PET-OMat-S (machine-learned potential) predicts that CoNi<sub>4</sub>Si<sub>10</sub> (#71) (+2% biaxial strain in the (010) plane) has a cell volume per atom of 13 A^3/atom.